the Ruddlesden-Popper form of Sr$_{5}$Sn$_{4}$O$_{13}$ (stress σ = 0) was studied in HSE06 on r²SCAN+rVV10 geometries (remark: not checked against measurements), where its formation energy with respect to 4 perovskite SrSnO$_{3}$ + 1 rock-salt SrO equals -163.1 meV per formula unit.